Simulation summary

| compound | space group | system | experiment | method | remark | surface energy γ [J/m^2] |
|---|---|---|---|---|---|---|
| KH | No. 225 | (110) facet, 11.9 Å film | - | rev-vdW-DF2 | doubtful: it includes the strain energy of another functional's geometry | 0.38 |
| antifluorite Mg₂Si | - | (111) facet, 7.3 Å film | - | DFT (PBE) | doubtful: it includes the strain energy of another functional's geometry | 0.61 |
| ordered Zr₀.₅Ti₀.₅Si | No. 11 | (010) facet, 7.4 Å film | - | rVV10 | doubtful: it includes the strain energy of another functional's geometry | 1.93 |
| ordered Sc₀.₇₅In₀.₂₅N | No. 123 | (110) facet, 4.6 Å film | - | DFT (PBE) | - | 0.99 |
| Mo | Im-3m | (110) surface, 6.6 Å film | Mo (Im-3m): mean surface energy = 1.96 J/m² (solid at melting point) | DFT-LDA | doubtful: it includes the strain energy of another functional's geometry | 3.29 |
| B19 IrW | No. 51 | (100) facet, 11.1 Å film | - | PET-OMAD-S (machine-learned potential) | - | 2.84 |
| Fe | No. 225 | (001) facet, 10.2 Å film | Fe (δ, Im-3m): mean surface energy = 1.91 J/m² (at melting point, in argon, zero creep) | EAM (force field) | - | 1.57 |
| ordered Hf₀.₅Zr₀.₅N | No. 187 | (112̄0) facet, 6.3 Å film | - | DFT (PBEsol) | doubtful: it includes the strain energy of another functional's geometry | 2.71 |
| CsCl-type CsH | Pm-3m | (110) surface, 10.9 Å film | - | DFT (PBEsol) | doubtful: it includes the strain energy of another functional's geometry | 0.19 |
| dhcp La | - | (0001) facet, 9.1 Å film | - | DFT (PBE) | - | 0.71 |
| NbCrO₄ | No. 119 | (100) facet, 3.9 Å film | - | MACE-MPA-0 (machine-learned potential) | - | 0.63 |
| ordered W₀.₅Mo₀.₅ | No. 25 | (010) facet, 15.6 Å film | - | PET-OMAD-S (machine-learned potential) | - | 3.25 |
| PbSnGe₂ | No. 31 | (100) facet, 8.8 Å film | - | SevenNet-l3i5 (machine-learned potential) | - | 0.44 |
| Nb₂MgO₆ | No. 113 | (100) facet, 4.8 Å film | - | SevenNet-l3i5 (machine-learned potential) | - | 0.71 |
| CdHgTe2 | P3m1 | (11-20) surface, 11.5 Å film | - | r2SCAN meta-GGA | - | 0.18 |
| Ir₃Mo | No. 221 | (111) facet, 8.9 Å film | - | DFT (PBEsol) | - | 2.62 |
| ZnSiN₂ | No. 166 | (112̄0) facet, 4.2 Å film | - | RPBE | doubtful: it includes the strain energy of another functional's geometry | 2.31 |
| NiW | No. 123 | (110) facet, 9.3 Å film | - | PET-OMat-S (machine-learned potential) | - | 2.74 |
| Al₄C₂Si | No. 166 | (112̄0) facet, 7.1 Å film | - | PET-OMAD-S (machine-learned potential) | - | 1.34 |
| ordered Ge₂.₅Si₁.₅C | No. 160 | (112̄0) facet, 7.2 Å film | - | MACE-MPA-0 (machine-learned potential) | - | 0.55 |
| LaFe2P2 | I4/mmm | (101) surface, 3.6 Å film | - | DFT (PBEsol) | doubtful | 1.94 |
| alpha-quartz GeO₂ | No. 154 | (0001) facet, 15.2 Å film | - | rigid-ion Morse (force field) | - | 1.17 |
| α-Ta2C | P-3m1 | (10-10) surface, 5.4 Å film | - | DFT (PBEsol) | doubtful: it includes the strain energy of another functional's geometry | 3.98 |
| SnCuAg₂ | No. 6 | (010) facet, 20.6 Å film | - | optB88-vdW | doubtful: it includes the strain energy of another functional's geometry | 0.58 |